When Cu2Mg2La (I4/mmm, no. 139) is calculated with hybrid DFT (HSE06), the mean density of states in a window of roughly ±0.2 eV centred on EF is 0.637 states/eV per atom.
When Al3MoSc2 (R-3m, no. 166) is calculated with DFT-PBEsol, the mean density of states in a window of roughly ±0.2 eV centred on EF is 0.787 states/eV per atom, the Hill shear modulus is 68.99 GPa, the Young's modulus (Voigt–Reuss–Hill average) is 171.6 GPa, the elastic tensor component C11 is 187.8 GPa, the elastic tensor component C12 is 60.56 GPa and the elastic tensor component C13 is 70.92 GPa.